rev-vdW-DF2//r²SCAN+rVV10 run on pristine (100) surface of TiN, reaction [C6H18NSi2]* + Ru(EtCp)2 → EtCp* + [C6H18NSi2]Ru(EtCp) (Ru(EtCp)2 = bis(ethylcyclopentadienyl)ruthenium) at a full inhibitor layer of hexamethyldisilazane (bound by SiMe3(NHSiMe3) → Si2C6H18N* + ½ H2; 1.7 per nm²), slab cell with a surface area of 1.78 nm² (remark: not checked against measurements; from a constrained structure, not a true saddle; its electronic state is in doubt) finished: transition-state energy (relative to the separated reactants) = 5.52 eV, activation barrier (from the adsorbed state) = 6.42 eV
ωB97M-V//ωB97X-D3(BJ) run on gas-phase reaction HfI4 + SiH3OH → Hf(OSiH3)I3 + HI, second reactant: a molecular model of a lone silanol, in its smallest model; surface modeled: silica (remark: not checked against measurements) finished: reaction enthalpy at 298 K = -38.3 kJ/mol, Gibbs energy of reaction at 100 °C and 1 bar = -42.9 kJ/mol, Gibbs energy of reaction at 200 °C and 1 bar = -43.7 kJ/mol, Gibbs energy of reaction at 300 °C and 1 bar = -44.5 kJ/mol, Gibbs energy of reaction at 400 °C and 1 bar = -45.4 kJ/mol
PBE0-D3(BJ)//ωB97X-D3(BJ) run on Cl atom elimination from GeCl3(NSi2H6) upon gas-phase electron capture to leave the GeCl2(NSi2H6)⁻ anion (remark: not checked against measurements) finished: thermochemical threshold energy at 0 K = 0.36 eV
r2SCAN meta-GGA run on diamond cubic Si (Fd-3m), interstitial H, charge -1, C3v symmetry, local vibrational mode: the highest of 2, mainly a stretch of Si-H (remark: may depend on the cell's size and k-points; rough, as the stretch pulls hard on its neighbours) finished: isotope shift of the harmonic wavenumber (D in place of the defect's H) = -315.5 cm-1, harmonic H/D wavenumber ratio (D in place of the defect's H) = 1.398
r2SCAN meta-GGA run on HfO2 in the polar orthorhombic Pca2_1 phase, +3% biaxially strained (011) film, homogeneous polarization reversal by polar/spacer layer interchange (remark: not checked against measurements) finished: switching barrier = 26.0 meV per formula unit, spontaneous polarization (half the charge switched along c) = 40.3 μC/cm²
PBEsol on HSE06 geometries run on SiO2/Si(110) interface, interstitial H (charge +1; 7.6 Å into the Si from the interface; nearest its centre are H at 0.0 Å, Si at 1.6 Å and Si at 1.6 Å) in a stack (remark: atoms' shifts narrowly missed their lab check; one small model of the interface) finished: initial-state Si 2p binding-energy shift caused by the defect (mean over 2 atoms 1.6 Å from the defect's centre) = 0.95 eV, initial-state Si 2p binding-energy shift caused by the defect (one atom 2.9 Å from the defect's centre) = 0.35 eV, initial-state Si 2p binding-energy shift caused by the defect (mean over 2 atoms 3.0 Å from the defect's centre) = 0.35 eV, initial-state Si 2p binding-energy shift caused by the defect (mean over 2 atoms 3.2 Å from the defect's centre) = 0.36 eV, initial-state Si 2p binding-energy shift caused by the defect (one atom 3.3 Å from the defect's centre) = 0.40 eV, initial-state Si 2p binding-energy shift caused by the defect (mean over 4 atoms 3.8 Å from the defect's centre) = 0.29 eV
HSE06 on r²SCAN geometries run on amorphous In-Ga-O with In:Ga = 2:1, In atom (neighbours O at 2.15, 2.16, 2.22, 2.33, 2.38 and 2.63 Å; H at 1.82 Å; nearest metal Ga at 3.12 Å; 1.82 Å from the defect) at an O vacancy holding one H (charge +1; as H on metal; the missing O was bonded to 2 In and 1 Ga; nearest metals In at 2.0 Å, In at 2.1 Å, Ga at 2.8 Å, In at 3.1 Å and Ga at 3.2 Å) (remark: such values missed their lab check, which had only other elements; a learned potential made the glass; includes a lasting rearrangement of the glass) finished: quadrupole coupling C_Q of ¹¹⁵In = -263 MHz, field-gradient asymmetry η = 0.69
r²SCAN+rVV10 run on monoclinic HfO2, space group P21/c, doped with lanthanum (6.25% of cation sites) and containing 1.56% compensating oxygen vacancies, +2% biaxial strain relative to the polar phase's (001) plane, lowest-energy orientation for this phase, one Hf30La2O63 SQS cell finished: effective coordination number of La = 6.1, mean bond length of La = 2.349 Å, effective coordination number of Hf = 6.6, mean bond length of Hf = 2.123 Å, effective coordination number of O = 3.3, mean bond length of O = 2.131 Å
DD-PBE0 on HSE06 geometries run on C (Fd-3m), B on C's site next to a vacancy of C, charge -1, spin 1, about C3v symmetry, nucleus: C with 4 C at 1.54 to 1.55 Å, 2.45 Å from the atom with the most spin, mean of 6 alike finished: isotropic ¹³C hyperfine coupling a = 13.9 MHz, axial ¹³C hyperfine coupling b (A∥ = a + 2b) = 2.02 MHz, net spin on the atom (in its Voronoi cell) = 0.030 electrons
r2SCAN meta-GGA run on InGaZnO4 (indium gallium zinc oxide) (P2/m, #10), Ga-vacancy pair (Ga_Zn–Va_O), cation-ordered structure, O site coordinated by 3 In + 1 Zn, average distance 2.12 Å, total magnetic moment 1 μB for q = +2 and 0 μB for q = +1, metastable configuration for q = +1 (remark: one charge is never the lowest (negative U); the pair isn't bound at some charges; from an extrapolated curve; such values missed their lab check) finished: relaxation energy (charge +1, from the geometry of charge +2) = 0.89 eV
r²SCAN+rVV10 run on polar orthorhombic (Pca21) Hf0.5Zr0.5O2 with Gd on 6.25% of the cation sites and compensating vacancies on 1.56% of the O sites, (001) film at -2% biaxial strain, one quasi-random Hf15Zr15Gd2O63 cell, lowest unconstrained path found for polarization reversal in 32 formula units (remark: 4f levels left out) finished: volume per cation site (at the transition state) = 33.18 Å³, calculated band gap (at the transition state) = 4.0 eV
r²SCAN-D4/SMD//B3LYP-D4 run on aqueous reaction in which the HO2⁻ anion oxidizes the silicon–germanium bond of the SiGe model cluster SiH(GeH3)2-GeH3, reactants plus 3 explicit H2O, etchant conc. 1 M, multistep oxidative route (remark: this method missed its lab check) finished: Gibbs energy of the reactant complex relative to the separated reactants (25 °C) = 22.9 kJ/mol, Gibbs energy of the first transition state relative to the separated reactants (Si-O forms, 25 °C) = 35.0 kJ/mol, Gibbs energy of the intermediate relative to the separated reactants (adduct, 25 °C) = 16.1 kJ/mol, Gibbs energy of the second transition state relative to the separated reactants (Ge-O forms, Si-Ge breaks and O-O breaks, 25 °C) = 20.7 kJ/mol, Gibbs energy of the product complex relative to the separated reactants (25 °C) = -400.9 kJ/mol
r²SCAN on HSE06 geometries run on β-Si3N4 (P63/m), Al on Si's site next to C on N's site, charge +1, spin 1/2, on the N site with 3 Si at a mean 1.73 Å, about C1 symmetry, nucleus: N with 3 Si at 1.73 to 1.74 Å, 2.79 Å from the atom with the most spin (remark: in a test radical the isotropic part was over 25% off the all-electron value) finished: isotropic ¹⁴N hyperfine coupling a = 10.6 MHz, axial ¹⁴N hyperfine coupling b (A∥ = a + 2b) = 3.81 MHz
B3LYP-D4/C-PCM run on aqueous-phase Si–O bond scission in the SiO2 model cluster SiF3-OSi(OH)3 by H2O with the assistance of F⁻, 3 extra explicit H2O, [etchant] = 1 M, associative pathway (remark: this method missed its lab check) finished: Gibbs energy rise at 25 °C (between the two points that set ωB97M-V's barrier) = 58.8 kJ/mol
PBEsol + Boltzmann transport with electron-phonon scattering run on Cu2ZrIn (Fm-3m) (remark: the same calculation in r2SCAN missed its lab check on Hall coefficients for a constant mean free path) finished: ordinary weak-field Hall coefficient at 295 K (negative if electron-like) = -2.43 ×10⁻¹⁰ m³/C, phonon-limited Hall mobility at 295 K = 16 cm²/(V s)
PBEsol ΔSCF on r²SCAN+rVV10 geometries run on Ru(0001), with a full layer of H in fcc hollows, C atom (in C2H5O; bonded to 3 H and C) of reacted MeCHO (turned into C2H5O (with H from the slab, on Ru)), coverage 0.99 per nm² (remark: not checked against measurements; other products may be lower; the hole is probably overscreened in this small cell) finished: core-level C 1s binding-energy shift (relative to C bonded to 3 H and C in gaseous MeCHO, after adding the adsorbate-free surface's work function) = -1.59 eV
ωB97M-V/SMD//B3LYP-D4 run on second transition state in the aqueous cleavage of the Si-O bond of Si(CH3)(OH)2-OH (a cluster model of a low-k organosilicate) by F⁻, 3 further explicit waters, etchant at 1 mol/L, associative path; at this point: Si-O breaks and H transfer finished: Si-O Wiberg bond order (bond to the leaving group) = 0.18, intrinsic atomic orbital charge on the central Si = 1.85 e, intrinsic atomic orbital charge on the leaving O = -0.92 e
ωB97M-V//ωB97X-D3(BJ) run on gas-phase dissociation GaMe(AsH3) → Ga(AsH3) + CH3 (remark: not checked against measurements) finished: bond dissociation energy at 0 K = 2.66 eV
RPBE//rev-vdW-DF2 run on the reaction CH2NC* → CH2* + CN* on N-terminated ε-TaN(10-11) finished: activation barrier from the adsorbed reactant = 1.01 eV
ωB97M-V//ωB97X-D3(BJ) run on gas-phase oxidative addition Mo(CH2CHCH2)Cp(CO) + H2 → MoH2(CH2CHCH2)Cp(CO) (remark: this method missed its lab check on activation energies) finished: transition-state enthalpy at 298 K (relative to the separated reactants, singlet path, step 2 of 2) = -79.6 kJ/mol
LAK on r²SCAN geometries run on β-Ga2O3 (space group C2/m) doped with 1.6×10²¹ cm⁻³ Cl (2.78% substitution on the O sublattice), neutral dopant in a periodic supercell, site coordinated by 3 Ga (1 tetrahedral), undoped r2SCAN lattice parameters, Cs site symmetry, without SOC (remark: the same calculation in HSE06 missed its lab check) finished: Fermi level above the valence band edge = 4.589 eV, rise of the absorption edge = 1.357 eV, optical effective mass of the electrons = 0.487 m_e, unscreened plasma energy = 2.12 eV
transition-state theory on RPBE run on single Cu adatom on fcc Co(111) (remark: the same calculation in r2SCAN+rVV10 missed its lab check on barriers; only a scale, as the barrier is under 3 kT) finished: rate per path of hopping in the easiest direction (25 °C) = 1.4e+11 s⁻¹, rate per path of hopping in the easiest direction (100 °C) = 2.4e+11 s⁻¹, rate per path of hopping in the easiest direction (250 °C) = 4.1e+11 s⁻¹, rate per path of hopping in the easiest direction (400 °C) = 5.6e+11 s⁻¹
LAK on r²SCAN geometries run on amorphous In-Ga-Zn oxide (In:Ga:Zn = 5:1:6), In atom (bonded to 5 O and 1 H; to 5 O without the defect; 2.13 Å from the defect) at an O vacancy holding two H (charge 0; as two H on metals; the missing O was bonded to 1 In, 1 Ga and 1 Zn; nearest metals Zn at 1.9 Å, Ga at 1.9 Å, In at 2.3 Å, Zn at 3.4 Å and Zn at 3.5 Å) (remark: such values missed their lab check, which had only other elements; a learned potential made the glass) finished: quadrupole coupling C_Q of ¹¹⁵In = -170 MHz
RPBE//rev-vdW-DF2 run on decomposition of adsorbed CHCCHC to adsorbed CHCCH and adsorbed atomic carbon on the Ir(111) surface (remark: not checked against measurements) finished: reaction energy (each species adsorbed separately) = 0.17 eV
rev-vdW-DF2 run on 4H-SiC(0001) with one Si–OH bond at every outermost Si atom, band of the O-H stretch of hydrogen-bonded OH bonded to Si (12 modes per cell), A_cell = 1.0 nm² (remark: not checked against measurements; an idealized termination) finished: infrared intensity (per cell, field normal to the surface) = 110 km/mol
a mean-field microkinetic model on rev-vdW-DF2 (worse than guessing on published processes) run on thermal ALD of NiSi on Ni/Si-terminated NiSi(111) from Ni(CH2CHCH2)2, then SiH4, then H2, doses: 10 Pa for 2 s then 100 Pa for 10 s then 100 Pa for 10 s, with 5 s purges (remark: this model missed its lab check; growth from the precursor alone may be false; the model has no sink for the precursor's carbon, so any that stays limits growth; unlimited, CVD-like growth from an endless supply of gas, off the film's composition, with solid C favoured; the amount may depend on the film's assumed reach; the precursor alone deposits more if its residues can form a compound) finished: net Ni growth per cycle (400 °C) = 49 atoms/nm², net Si growth per cycle (400 °C) = 98 atoms/nm²
r²SCAN + T-matrix and Boltzmann transport run on zinc-blende GaP (F-43m), Sb on Ga's site, neutral, 1e20 defects/cm³ (remark: this method missed its lab check; its structure depends on the supercell's size) finished: mean phonon-defect scattering rate from the force-constant change alone (0.5 THz) = 0.24 ns⁻¹, mean phonon-defect scattering rate from the force-constant change alone (1 THz) = 10 ns⁻¹, mean phonon-defect scattering rate from the force-constant change alone (1.5 THz) = 140 ns⁻¹, mean phonon-defect scattering rate from the force-constant change alone (2 THz) = 190 ns⁻¹, mean phonon-defect scattering rate from the force-constant change alone (3 THz) = 75 ns⁻¹
PBE0-D3(BJ)//ωB97X-D3(BJ) run on gas-phase dissociative ionization e⁻ + SnMe3F → SnMe2F⁺ + CH3 + 2 e⁻ (remark: not checked against measurements) finished: thermochemical threshold energy at 0 K = 9.93 eV
HSE06 + a hydrogenic model with r²SCAN's band mass run on InAl7N8 (indium aluminum nitride) (Cm, #8), Ge-on-In substitution, chemically ordered alloy (remark: the host's gap may be too narrow; this method missed its lab check) finished: transition level above valence band (+1/0) = 4.50 eV, transition level below conduction band (+1/0) = 0.05 eV
r²SCAN on rescaled PBEsol geometries run on intermetallic CoAl (Pm-3m, #221), free-standing (111) slab, 1.22 nm thick,, 15-atomic-layer slab with two Al-terminated surfaces finished: density of states at the Fermi level = 0.511 states/(eV atom)
r2SCAN meta-GGA run on P21/c monoclinic phase of Hf0.5Zr0.5O2 with Ti dopants occupying 12.5% of cation sites, 0% biaxial strain relative to the polar phase's (001) plane, lowest-energy orientation for this phase, one Hf14Zr14Ti4O64 SQS cell (remark: not checked against measurements) finished: shortest edge of the pseudocubic cell = 5.009 Å, middle edge of the pseudocubic cell = 5.248 Å, longest edge of the pseudocubic cell = 5.266 Å
DFT (PBEsol) run on BN (F-43m, #216), Ru_i migration, path: the lowest for long-range travel, charge +2 (remark: not checked against measurements) finished: lowest principal value of the saddle's elastic dipole less the ground state's orientation average (positive if it expands the crystal) = -12.3 eV, middle principal value of the saddle's elastic dipole less the ground state's orientation average (positive if it expands the crystal) = -3.8 eV, highest principal value of the saddle's elastic dipole less the ground state's orientation average (positive if it expands the crystal) = 4.8 eV